Computed values

We ran r2SCAN+rVV10 on a random alloy of Cd0.943Ge0.057Te (F-43m) and found that its mean nearest neighbour distances (Cd–Te) is 2.82 Å and its mean nearest neighbour distances (Ge–Te) is 2.88 Å.

We ran r2SCAN+rVV10 on a statistically disordered mixed crystal of W0.119Mo0.881S2 (P63/mmc) and found that its mean nearest neighbour distances (W–S) is 2.40 Å and its mean nearest neighbour distances (Mo–S) is 2.40 Å.

We ran r²SCAN on a statistically disordered mixed crystal of Ti0.5V0.5Au4 (I4/m) and found that its mean nearest neighbour distances (Ti–Au) is 2.87 Å and its mean nearest neighbour distances (V–Au) is 2.87 Å.

When a random alloy of Cd0.938Rh0.062Se (P63mc) is calculated with r2SCAN+rVV10, the mean nearest neighbour distances (Cd–Se) is 2.64 Å and the mean nearest neighbour distances (Rh–Se) is 2.47 Å.